Compound & System & Theory & Remark & Zn-C bond length in the transition state (breaking bond) [angstrom] & Imaginary frequency of the transition state (magnitude, rigid slab) [cm⁻¹] & net Bader charge of the adsorbate at the transition state [e] & Change in forward activation energy on including zero-point energy [eV] \\
\hline
the reaction Zn(C2H5)2* → Zn(C2H5)* + C2H5* on Ir(111) precovered with 2.5 Me-amd per nm² & 1.61 nm² cell, Me-amd: N,N'-dimethylacetamidinate & rev-vdW-DF2 & the saddle is mainly another motion than the bond's breaking & 2.11 & 27 & 0.04 & -0.01 \\